Computed values

compound  case  functional  minimum Sn–Mo separation [angstrom]  Bader partial charge on the Sn solute [e]  extra boundary-normal displacement of the grains compared with the clean boundary (positive = expansion) [angstrom]
Sn-decorated Σ13(431)/[-111] STGB in bcc-Mo  substitutional solute on the Mo site, 0.99 atoms nm⁻²  r2SCAN meta-GGA  2.79  -0.13  0.03